We ran HSE06-D3(BJ)//r2SCAN+rVV10 with a CCSD(T) cluster correction on the etch step (*N)Si(OH)3 + H2O(g) → *NH + Si(OH)4(g) (H2O breaking the last Si-N back bond; once the site has reacted with 2 H2O; the site also has a dative bond to *NH2) on β-Si<sub>3</sub>N<sub>4</sub>(10-10) slab capped with 4.5 NH<sub>2</sub>/nm² and 4.5 NH/nm² (simulation cell of 1.32 nm²) (remark: r2SCAN+rVV10 missed its lab check on barriers; a barrierless path may exist; a higher saddle may lie on the way; a lower path may exist) and found that its activation energy from the adsorbed state is 1.31 eV, its TS energy relative to isolated reactants is 0.63 eV, its reverse activation barrier with respect to the adsorbed final state is 2.18 eV and its effective activation energy E<sub>a</sub>,eff (largest rise from any state to any subsequent state, desorption included) is 1.41 eV.
We ran HSE06-D3(BJ)//r2SCAN+rVV10 with a ωB97M-V cluster correction on the reaction In-O-H* + SiH3(NiPr2) → In-O-SiH3* + HNiPr2 (next cycle's ligand exchange; following O-H* + InMe3 → O-InMe2* + CH4 and then O-InMe2* + H2O → O-InMe(OH)* + CH4 and then O-InMe(OH)* + H2O → O-In(OH)2* + CH4; the grafted In is bonded to one O and one OH of the surface) on α-cristobalite SiO<sub>2</sub>(101) with a single-silanol density of 4.9 nm⁻² (in-plane supercell area of 1.63 nm²) (remark: r2SCAN+rVV10 missed its lab check on barriers; a barrierless path may exist; a lower path may exist; the starting surface has a lower form) and found that its activation energy from the adsorbed state is 0.14 eV and its TS energy relative to isolated reactants is -0.45 eV.
When the ligand transfer F* + SiCl3(CH3) → Cl* + SiFCl2(CH3), which hands Cl to a top Al atom (originally bonded to 4 F and 2 O) on amorphous AlOF (1.39 nm² cell) is calculated with r2SCAN+rVV10 (remark: this method missed its lab check on barriers; one site of one small amorphous model; the barrier may be largely the molecule's release from another site; the starting site has a lower form), the activation energy from the adsorbed state is 1.11 eV, the transition state energy with respect to the separated reactants is 0.43 eV, the reverse barrier height referenced to the adsorbed products is 1.45 eV and the E<sub>a</sub>,overall (largest rise from any state to a later one, incl. desorption) is 1.11 eV.
We ran r2SCAN+rVV10 on the etch step (*Ge)2GeI2 → the surface without it + GeI2(g) (GeI2 leaving; once the site has reacted with 1 HI) on Ge(100)-(2×1):H with one H per dimer atom (simulation cell of 1.28 nm²) (remark: this method missed its lab check on barriers; the saddle may be that of another motion) and found that its kinetic barrier is 1.74 eV, its reverse activation barrier with respect to the adsorbed final state is 0.14 eV and its effective activation energy E<sub>a</sub>,eff (largest rise from any state to any subsequent state, desorption included) is 2.38 eV.
We ran HSE06-D3(BJ)//r2SCAN+rVV10 with a ωB97M-V cluster correction on the reaction Si3H8(g) → Si3H7* + H* (dissociative adsorption) at the two atoms of one dimer (bare Si and bare Si) on otherwise Cl-terminated Si(001)-(2×1) (in-plane supercell area of 2.36 nm²) (remark: r2SCAN+rVV10 missed its lab check on barriers) and found that its activation energy from the adsorbed state is 0.36 eV, its TS energy relative to isolated reactants is -0.47 eV, its reverse barrier height is 2.11 eV and its overall barrier height, max(E<sub>j</sub> − E<sub>i</sub>) over all states i and later states j is 0.36 eV.
When the reaction AsH2C(CH3)3(g) + CH3* → AsHC(CH3)3* + CH4(g) (exchange with a surface group; the molecule's H atom bonds to the surface group's C atom, and the rest of the molecule stays on the surface) at a surface Al atom on otherwise unpassivated AlAs(110) surface (As-H at a neighbouring site, 1.36 nm² periodic surface cell) is calculated with RPBE//r2SCAN+rVV10 (remark: not checked against measurements), the activation energy from the adsorbed state is 1.13 eV, the E<sub>TS</sub> relative to separated reactants is 0.85 eV and the E<sub>b</sub>,rev referenced to the adsorbed products is 0.97 eV.
We ran r2SCAN+rVV10 on the reaction O-Hf(C5H5)(NMe2)2* + H2O → O-Hf(C5H5)(NMe2)(OH)* + HNMe2 (co-reactant's ligand exchange; following O-H* + HfCp(NMe2)3 → O-Hf(C5H5)(NMe2)2* + HNMe2; the grafted Hf is bonded to one O and one OH of the surface) on amorphous HfO2 with 6.7 OH per nm² (1.19 nm² cell) (remark: this method missed its lab check on barriers; a higher saddle may lie on the way; one patch of a glass that a learned potential made; the barrier may be largely the molecule's release from another site) and found that its activation energy from the adsorbed state is 0.72 eV, its E<sub>TS</sub> relative to separated reactants is -0.17 eV and its E<sub>b</sub>,rev referenced to the adsorbed products is 1.50 eV.
When the etch step HCl(g) → Cl (on 1 Zr) + H (on 1 O), with the surface's Zr-F, Zr-F and Zr-F formed, and F-Zr, Zr-F and Zr-F parted (HCl splitting its H-Cl bond, starting over Zr and O) on ZrO<sub>2</sub>(-111) (monoclinic), fluorinated, 18.0 F per nm² (simulation cell of 1.33 nm²) is calculated with rev-vdW-DF2//r2SCAN+rVV10 (remark: not checked against measurements; a higher saddle may lie on the way; the saddle covers only a later part of the step; the surface is metastable, as it has a lower form), the activation energy from the adsorbed state is 0.98 eV, the TS energy relative to isolated reactants is 0.68 eV and the overall barrier height (largest energy of any state relative to any preceding state) is 0.98 eV.